Simulation summary

HISS run on F on O's site in amorphous InGaZnO4 (cooled at 3 K/ps), at an O site originally bonded to Zn at 1.98 Å, In at 2.15 Å, In at 2.17 Å, In at 2.19 Å (remark: a learned potential made the glass; not checked against measurements; one site in one model) finished: (+1/-1) defect level below the bottom of the conduction band = -0.92 eV
r²SCAN run on oxygen vacancy (V_O) in amorphous indium zinc oxide with In:Zn = 1:1, 162-atom cell, configuration 5 (remark: a learned potential made the glass; not checked against measurements; the RPA puts such levels lower in energy; corrected for the glass's own relaxation) finished: trap depth below E_C of the (+2/0) level, with the energetically preferred site taken for each charge = -0.57 eV
HISS run on interstitial hydrogen in amorphous indium gallium zinc oxide (In:Ga:Zn = 1:1:4), averaged over samples (remark: a learned potential made the glass; not checked against measurements; some of its traps are shallow in r2SCAN, and may ionise in a larger cell) finished: trap depth below E_C of the (+1/-1) level, with the energetically preferred site taken for each charge = -0.29 eV
HSE run on self-trapped holes (a peroxide at charge +2) in amorphous In-Ga-Zn oxide (In:Ga:Zn = 3:1:2), on atoms within a few Å of an O site at the top of the valence band, originally bonded to Zn at 1.96 Å, In at 2.05 Å, In at 2.07 Å (remark: a learned potential made the glass; not checked against measurements, and a related check on crystals missed; one site in one model) finished: (+2/0) defect level below the bottom of the conduction band = 1.37 eV, (+2/0) defect level above the top of the valence band = 0.78 eV
DD-PBE0 run on interstitial O in amorphous In-Ga oxide (In:Ga = 2:1), at a site where it rests at charge 0 as a peroxide ion, with O bonded to In at 2.26 Å, In at 2.35 Å, and O bonded to Ga at 1.93 Å, In at 2.21 Å, In at 2.40 Å (remark: a learned potential made the glass; not checked against measurements, and a related check on crystals missed; a single hole may be bound too weakly; one site in one model; includes a lasting rearrangement of the glass) finished: (-1/-2) defect level below the bottom of the conduction band = 1.68 eV, (-1/-2) defect level above the top of the valence band = 1.66 eV
DD-PBE0 run on N_O defect in a-In-Ga-Zn-O with a cation ratio of In:Ga:Zn = 1:2:1, 3-fold O site, pre-defect distances 1.84/1.87 Å to Ga and 2.33 Å to Zn (remark: a learned potential made the glass; not checked against measurements, and a related check on crystals missed; a single hole may be bound too weakly; one site in one model) finished: (+1/0) defect level below the bottom of the conduction band = 1.63 eV, (0/-1) defect level below the bottom of the conduction band = 1.06 eV, (+1/0) defect level above the top of the valence band = 2.21 eV, (0/-1) defect level above the top of the valence band = 2.78 eV
HSE run on interstitial O in amorphous In-Ga oxide (In:Ga = 3:1), at a site where it rests at charge 0 as a peroxide ion, with O bonded to Ga at 1.95 Å, In at 2.22 Å, and O bonded to Ga at 1.93 Å, In at 2.33 Å (remark: a learned potential made the glass; not checked against measurements, and a related check on crystals missed; the RPA puts such levels lower in energy; one site in one model) finished: (0/-2) defect level below the bottom of the conduction band = 0.47 eV
HISS run on interstitial oxygen in amorphous indium gallium zinc oxide (In:Ga:Zn = 3:2:1), site relaxing to a peroxide at q = 0, d(O–In) = 2.13, 2.27 Å on the first O and 2.23, 2.25, 2.34 Å on the second (remark: a learned potential made the glass; not checked against measurements, and a related check on crystals missed; a single hole may be bound too weakly; one site in one model) finished: (0/-1) defect level below the bottom of the conduction band = 0.97 eV, (-1/-2) defect level below the bottom of the conduction band = 1.90 eV, (0/-1) defect level above the top of the valence band = 2.43 eV, (-1/-2) defect level above the top of the valence band = 1.50 eV
r2SCAN+rVV10 run on Au on N's site in free-standing monolayer h-BN (remark: the conduction band edge is a weakly bound state; such values missed their lab check) finished: (+2/+1) defect level below the bottom of the conduction band = 6.60 eV, (+1/0) defect level below the bottom of the conduction band = 4.09 eV, (0/-1) defect level below the bottom of the conduction band = 0.60 eV
DD-PBE0 run on Cl_O defect in amorphous Ga2O3, O site originally coordinated by three Ga atoms at 1.81, 1.89 and 1.90 Å (remark: a learned potential made the glass; not checked against measurements; one site in one model; the ion has left its site, so it's more like an interstitial near a neutral vacancy) finished: (+1/-1) defect level below the bottom of the conduction band = 0.80 eV
DD-PBE0 run on one H substituting for O in amorphous In-Ga-Zn oxide (In:Ga:Zn = 1:3:6), mean value over the sites (remark: a learned potential made the glass; not checked against measurements; some of its traps are shallow in r2SCAN, and may ionise in a larger cell) finished: (+1/-1) defect level below the bottom of the conduction band = -0.05 eV, E_c − E(+1/-1), both charge states taken after any downhill hop = -0.11 eV
HSE run on an O vacancy in amorphous In-Ga-Zn oxide (In:Ga:Zn = 3:1:1), mean over 3 sites with 3 In around the O site (remark: a learned potential made the glass; not checked against measurements; the RPA puts such levels lower in energy; leaves out sites that trap nothing; some of its traps are shallow in r2SCAN, and may ionise in a larger cell) finished: E_c − E_t(+2/0), both charges kept at one site = 0.05 eV